Simulation summary

BaGa₂TeO₆ (space group C2/c); DFT-r2SCAN; effective mass of holes in the b direction 3.2 m_0; hole effective mass m_h* at 8° from the (001) normal 4.8 m_0; hole eff. mass (8° from a) 11 m_0
Rb₃CeY₃Se₈ (space group R-3m); r²SCAN+rVV10; m_h (∥ ab) 0.78 m_0; m_h* along c 12 m_0
K₄H₃Br (space group P-3m1); r²SCAN+rVV10; m_h (∥ ab) 6.6 m_0; m_h* along c 12 m_0
Mn₂O(PO₄) (space group Pnma); r²SCAN+U; hole effective mass along the a axis 2.0 m_0; effective mass of holes in the b direction 2.5 m_0
β-NaFeO2-type LiInSe₂; r²SCAN+rVV10; hole effective mass along the a axis 0.98 m_0; m_h* along c 1.5 m_0; effective mass of holes in the b direction 1.7 m_0
Sr3AtO7 (space group Cm); DFT-r2SCAN; hole effective mass at 12 degrees from the direction perpendicular to the bc plane 3.6 m_0; effective mass of holes in the b direction 4.5 m_0; hole band mass in a direction inclined at 12° to [001] 9.5 m_0
Cs₃AcF₇ (space group Cm); DFT-r2SCAN; hole effective mass along the a axis 1.3 m_0; effective mass of holes along c* 17 m_0; effective mass of holes in the b direction 26 m_0
Li₃Mn₂CrO₆ (space group C2/m); r²SCAN+U; effective mass of holes in the b direction 0.81 m_0; hole effective mass along the a axis 6.4 m_0
FeAl₂O₄ (space group P1); r²SCAN+U; hole eff. mass (11° from a) 5.1 m_0; effective hole mass at 11 degrees from the direction perpendicular to the a–c plane 5.4 m_0
SrCaLaBiO₆ (space group P-4n2); DFT-r2SCAN; m_h (∥ ab) 3.7 m_0; m_h* along c 7.9 m_0
CsRbHBr₃ (space group Cmcm); r²SCAN+rVV10; m_h* along c 1.6 m_0; hole effective mass along the a axis 30 m_0
Cs3MnO3 (space group P-1); DFT-r2SCAN; hole effective mass m_h* at 43° from the (001) normal 8.4 m_0; effective hole mass along a direction 34 degrees from the crystallographic b axis 28 m_0; hole eff. mass (26° from a) 49 m_0
C₁₄H₁₇N₅O (space group P-1); r²SCAN+rVV10; effective hole mass at 13 degrees from the direction perpendicular to the a–c plane 5.8 m_0; hole eff. mass (13° from a) 6.4 m_0
Tl₃NpBr₂F₆ (space group P-3m1); DFT-r2SCAN; m_h (∥ ab) 0.72 m_0; m_h* along c 0.36 m_0
InSBr (space group P3m1); r²SCAN+rVV10; m_h (∥ ab) 4.0 m_0; m_h* along c 0.50 m_0
C₁₆H₁₈RuS₂ (space group P-1); r²SCAN+rVV10; hole eff. mass (16° from a) 7.4 m_0; effective hole mass at 18 degrees from the direction perpendicular to the a–c plane 13 m_0; hole band mass in a direction inclined at 13° to [001] 44 m_0